Computed values

rev-vdW-DF2 predicts that RhCl(CO)(ads) on CO-precovered Rh(211) with a CO areal density of 5.6 × 10^14 cm⁻² (in-plane cell area 1.07 nm²) (remark: an adsorbed state may be short-lived) has a shortest bond from adsorbate Rh to surface Rh of 2.58 Å, a shortest bond from adsorbate C to surface Rh of 2.04 Å, a shortest bond from adsorbate Cl to surface Rh of 2.41 Å, a Rh-C bond length within the adsorbate of 1.96 Å, a C-O bond length within the adsorbate of 1.17 Å and a Rh-Cl bond length within the adsorbate of 2.38 Å.